We ran HSE06 hybrid DFT on interstitial H near the interface of amorphous ZrO2 on amorphous Al2O3 (4.7 Å into the amorphous Al2O3 from interface 2, bonded to 1 O at charge +1, bonded to 2 Al at charge -1) (remark: one site in one model; one charge is only metastable; its depth differs with its charge; this method missed its lab check; includes rebonding) and found that its vertical level above valence band of amorphous ZrO2 (charge 0 to +1) is 0.73 eV, its relaxation energy after the vertical transition (charge 0 to +1) is 4.79 eV and its mass-weighted displacement ΔQ between the charge states (+1/0) is 3.9 amu^½ Å.
We ran rev-vdW-DF2 on an ordered monolayer of the amine C8H19N (R-NH2 → RNH2*, R = octyl) on bare tetragonal SrTiO3(001), SrO-ended (surface density 4.95 molecules per nm², 3 in each cell) (remark: this kind of calculation missed its lab check; such tilts were far too large) and found that its mean tilt of the tails from the surface normal is 32.3 degrees.
We ran PBEsol at r²SCAN's lattice on a carbon-on-silicon antisite defect next to a gallium substitutional on silicon (C_Si–Ga_Si) in 4H-silicon carbide (4H polytype, charge 0, Cs symmetry, local vibrational mode: the highest of 3, mostly of atoms other than the defect's C, in a phonon gap) (remark: its lab check passed, but had no case like this) and found that its harmonic wavenumber is 714 cm-1.
When a (V_N + 2H) defect near the interface of Si₃N₄ on the polar surfaces of GaN (1.4 Å into amorphous Si₃N₄ from interface 2 (N face, (0001̄), of GaN)) is calculated with r2SCAN meta-GGA (remark: one site in one model; one charge is only metastable; the passivant doesn't stay bonded at the defect; the same calculation in HSE06 missed its lab check), the transition level above valence band of GaN (+3/+2) is 2.71 eV and the transition level above valence band of GaN (+2/+1) is -0.59 eV.